Calculated properties

Calculations on a thin film exposing the (001) face of NiBaGe (roughly 8 angstroms thick, using the ordered phase's crystallographic axes, outermost germanium atoms replaced by gallium) with WC yield a theoretical band gap of 0.00 eV.